crystal & symmetry & case & functional & remark & result \\
\hline
GaNi₂Y & - & film with its surfaces parallel to the (11-20) planes, thickness t ≈ 12 Å (ordered-cell indices), Al substitution at the outermost Ga sites & DFT (PBEsol) & - & near-Fermi-level density of states (DOS, window half-width ≈ 0.2 eV) 0.708 states/eV per atom \\
PtRh₄ (001) surface & I4/m & 7.6 Å thin film & DFT (LDA) & - & theoretical VBM–CBM gap 0.0 eV \\
Ba₃Sr₄ (101) surface & I4/mmm & 14.2 Å thin film & hybrid DFT (HSE06) & - & WF 2.5 eV \\
Sc2AlSi2 & P4/mbm & (100) surface, 9.8 Å film & SevenNet-0 (machine-learned potential) & - & surface energy γ 1.4 J m⁻² \\
In₃Mg₃PdRh₂ & P-62m & Co incorporated on the Rh sublattice (Co_Rh), 1 in every 6 substituted & r2SCAN+rVV10 & - & substitution energy 1.7 eV \\
Al₂InN₃ & R3 & Cd incorporated on the Al sublattice (Cd_Al) (site 2 of 2), 1 in every 8 substituted & r2SCAN+D3(BJ)-ATM & doubtful: the moment doesn't fit the electron count, so bands are partly filled on this k-mesh & total spin magnetic moment of the cell 0.750 μB; maximum local spin moment 0.207 μB \\
Sb2Se2Te & R3m & Fe substituting for Sb (next to 3 Se and 3 Te), 1 in 14 & r2SCAN+rVV10 & - & theoretical maximum gap around the Fermi energy 0.411 eV; theoretical energy gap between occupied and unoccupied states 0.411 eV \\
Pb₂S₃SeSn₂ & Pm & Ge incorporated on the Sn sublattice (Ge_Sn) (next to 4 S and 2 Se), 1 in every 8 substituted & hybrid DFT (HSE06) & - & theoretical maximum gap around the Fermi energy 0.258 eV; theoretical energy gap between occupied and unoccupied states 0.258 eV \\
C₃Ge₈Si₅ & Cm & P incorporated on the Si sublattice (P_Si) (site 1 of 5), 1 in every 15 substituted & DFT (PBEsol) & - & substitution energy 0.0 eV \\
GeZr₂ (100) surface & P4/nmm & 9.8 Å thin film & DFT (r2SCAN) & - & WF 3.6 eV \\
Ag₂BiK₄Sb & Amm2 & neutral missing K atom (v_K) (site 2 of 2), 32 atoms per supercell & DD-PBE0 & doubtful & total spin magnetic moment of the cell 1 μB \\
S₇Se₃Sn₃Zr₂ & Cm & nanosheet, 1L & HISS & - & ionisation energy 7.1 eV \\